[r²SCAN] amorphous In-Zn-O with In:Zn = 2:1, O atom (bonded to 2 In and 2 Zn; 3.45 Å from the defect) at an O vacancy (charge 0; the missing O was bonded to 4 In; nearest metals In at 1.4 Å, In at 2.0 Å, In at 2.4 Å, In at 2.8 Å and Zn at 3.7 Å) (remark: not checked against measurements; a learned potential made the glass; with the core hole its sign may differ): initial-state O 1s binding-energy shift (relative to its element's mean in the defect-free film) = 0.56 eV, initial-state O 1s binding-energy shift (relative to the same atom without the defect) = -0.07 eV
[r²SCAN] amorphous In-Zn-O with In:Zn = 5:1, O atom (bonded to 4 In; 2.32 Å from the defect) at an O vacancy (charge +2; the missing O was bonded to 4 In; nearest metals In at 1.8 Å, In at 2.4 Å, In at 2.9 Å, In at 3.0 Å and Zn at 3.2 Å) (remark: such values missed their lab check; a learned potential made the glass): quadrupole coupling C_Q of ¹⁷O = -3.23 MHz, field-gradient asymmetry η = 0.33
[BEEF-vdW on rev-vdW-DF2 geometries] bare CoSi2(111), ending in a Si-Co-Si trilayer, ordered monolayer of the amine C6H7N (R-NH2 → RNH2*, R = phenyl), 3.28 molecules per nm², 2 per cell (remark: not checked against measurements; not every molecule is bonded to the surface): reaction energy per molecule (from the uncoated surface and the gas, negative if favourable) = -0.74 eV
[rev-vdW-DF2] α-cristobalite SiO2(101) with 4.9 single silanols per nm², band of the wag of SiH2 bonded to N and O (mixed with the C-C stretch of CH3 bonded to C; one mode per cell) at the reacting site after the step O-SiMe3* + SiH2(NEt2)2 → O-SiH2(NEt2)* + SiMe3(NEt2) (earlier: SiMe3(NMe2) binds at O-H and loses NMe2 as HNMe2), 1.6 nm² cell (remark: not checked against measurements; the product may have lower forms): infrared intensity (per cell, field normal to the surface) = 3.0 km/mol
[r2SCAN on HSE06 geometries] monoclinic HfO2, tin–lanthanum defect pair (Sn_Hf–La_Hf), charge 0, spin 1/2, about C1 symmetry, nucleus: O with 1 O at 2.14 Å and 3 Hf at 2.16 to 2.18 Å, with the most spin (remark: in a test radical the isotropic part was over 25% off the all-electron value): isotropic ¹⁷O hyperfine coupling a = -92.5 MHz, axial ¹⁷O hyperfine coupling b (A∥ = a + 2b) = -88.1 MHz
[r²SCAN] ZrSi2 (Cmcm), free-standing 0.42 nm diameter [100] nanowire, 3 atoms per repeat, as ZrSi2, 300 K, current along the wire (remark: not checked against measurements; magnetic here, unlike the bulk, perhaps spuriously; another spin state competes): ballistic conductance = 1.42 G₀, ballistic conductance per cross-sectional area = 0.807 ×10¹⁵ S/m², ratio to the bulk's ballistic conductance per area = 2.43, ratio to the bulk's conductivity (at the same constant relaxation time) = 1.81, share of the ballistic conductance in the majority spin channel = 65 %
[LAK on r2SCAN geometries] β-Ga2O3 (C2/m) with I on 5.56% of the O sites (3.2×10²¹ cm⁻³), periodic array of neutral dopants, site beside 3 Ga (1 of them tetrahedral), at the undoped r2SCAN lattice, no spin-orbit coupling (remark: not checked against measurements; the valence band edge is ill-defined): calculated mean energy of the I p level in the gap (above the valence band edge) = 0.64 eV, calculated bottom of the I p level in the gap (above the valence band edge) = -0.13 eV, calculated top of the I p level in the gap (above the valence band edge) = 1.12 eV, filling of the I p level in the gap = 100 %, share on I of the I p level in the gap = 39 %
[r2SCAN-D4/SMD//B3LYP-D4] the aqueous oxidation of the Ge-Si bond of GeH(SiH3)(OH)-SiH3 (a cluster model of SiGe) by H2O2 with F⁻, 3 further explicit waters, etchant at 1 mol/L, its parts already together, multistep oxidation (remark: this method missed its lab check): Gibbs energy of the product complex relative to the separated reactants (25 °C) = -422.9 kJ/mol
[collision theory for hard spheres 5 Å across] InH(CH3)2 + AlH3 → InH2(CH3) + AlH2(CH3) (gas-phase ligand exchange) (remark: not checked against measurements; no saddle was found, and the real rate may be far lower): log10 of an upper bound on the rate constant in cm³ molecule⁻¹ s⁻¹ (100 °C, high-pressure limit) = -9.4, log10 of an upper bound on the rate constant in cm³ molecule⁻¹ s⁻¹ (200 °C, high-pressure limit) = -9.3, log10 of an upper bound on the rate constant in cm³ molecule⁻¹ s⁻¹ (300 °C, high-pressure limit) = -9.3, log10 of an upper bound on the rate constant in cm³ molecule⁻¹ s⁻¹ (400 °C, high-pressure limit) = -9.2
[HISS] GaP, hydrogen interstitial (H_i), net spin 0 μB at charge +1 and 1 μB at charge 0, in a metastable form at charge 0 (remark: one charge is never the lowest (negative U); such values missed their lab check): emission width at 0 K (electron capture at charge +1) = 0.11 eV, emission width at 0 K (hole capture at charge 0) = 0.28 eV
[ωB97M-V/SMD//B3LYP-D4] second transition state in the aqueous oxidation of the Si-Si bond of SiF3-SiH2BH3⁻ (a cluster model of boron-doped silicon) by H2O2, 3 further explicit waters, etchant at 1 mol/L, multistep oxidation; at this point: Si-O forms, Si-Si breaks, O-O breaks and H transfer: Si-Si Wiberg bond order (bond to the leaving group) = 0.71, intrinsic atomic orbital charge on the central Si = 1.68 e, intrinsic atomic orbital charge on the leaving Si = 0.30 e
[rev-vdW-DF2] reaction HfCp2Cl2* → HfCp2Cl* + Cl* on Si-terminated HfSi(210) (axes b < c < a) (remark: this method missed its lab check): activation barrier from the adsorbed reactant = 0.09 eV, energy of the transition state relative to the gas-phase reactant = -1.87 eV
[ωB97M-V/SMD//B3LYP-D4] the aqueous cleavage of the Si-N bond of Si(CH3)3-NHSiH3 (a cluster model of SiCN) by OH⁻ with N(CH3)4⁺, 3 further explicit waters, etchant at 1 mol/L, its parts already together, associative path (remark: this method missed its lab check; the change with temperature is unreliable; ωB97M-V's Si-N barriers are far below those from measured etch rates): Gibbs energy barrier at 80 °C (largest rise from the reactants or any minimum reached first) = 99.8 kJ/mol, log10 of the Eyring rate per bond in s⁻¹ (80 °C, 1 mol/L of preassociated etchant) = -1.9
[r²SCAN] amorphous InGaZnO_x (In/Ga/Zn molar ratio 2/1/1), H atom (of a hydroxyl; nearest O at 0.983 and 2.06 Å; its O has Zn at 2.00 Å (which has 4 O), In at 2.26 Å (5 O), In at 2.40 Å (5 O)) at interstitial H (charge +1; as a hydroxyl; nearest metals Zn at 2.6 Å, In at 2.7 Å, In at 3.0 Å, In at 3.0 Å and In at 3.0 Å) (remark: such values missed their lab check, which had only other elements; a learned potential made the glass; includes a lasting rearrangement of the glass): quadrupole coupling C_Q of ²H = 0.244 MHz, field-gradient asymmetry η = 0.05
[HSE] Pca2₁ ZrO2 with 12.5% Tb on cation sites, compensated by vacancies on 3.12% of O sites, stress-free, one quasi-random Zr28Tb4O62 cell, single domain, axis 1 the long one and 3 along the polarization as counted from fluorite (remark: not checked against measurements; a more distorted form of the stress-free polar phase is lower): elastic constant C44 = 72 GPa, elastic constant C55 = 62 GPa, elastic constant C66 = 95 GPa
[r2SCAN+rVV10] bare Ni(111), etch step XeF2(g) → F (on 3 Ni) + XeF (on 2 Ni) (XeF2 breaking its Xe-F bond), 0.83 nm² cell: zero-point correction to the reaction energy (from the separated reactants to the product) = -0.01 eV